{"compound": "Ti2Co3Cu3", "space_group": "Fmmm, no. 69", "method": "PBEsol", "remark": "doubtful: the cell and its end members may not have kept one structure", "alloy formation enthalpy from the Pm-3m parent compounds TiCu3 and TiCo3 [meV per atom]": -126.1}
{"compound": "Ti2Co5Cu", "space_group": "I4/mmm", "method": "EAM (force field)", "remark": "doubtful: the cell and its end members may not have kept one structure", "alloy formation enthalpy from the Pm-3m parent compounds TiCu3 and TiCo3 [meV per atom]": 2.793}